[HSE06] GaAs, antisite Ga on the As sublattice adjacent to antisite Ga on the As sublattice, charge 0, spin 1, about Cs symmetry, nucleus: As with 4 Ga at 2.45 to 2.47 Å, 3.91 Å from the atom with the most spin (remark: the ground state is unsure; the isotropic part lacks core polarization; in a test radical the isotropic part was over 25% off the all-electron value): ⁷⁵As isotropic hfcc = 38.6 MHz, ⁷⁵As anisotropic hyperfine constant b (A∥ = a + 2b) = -11.0 MHz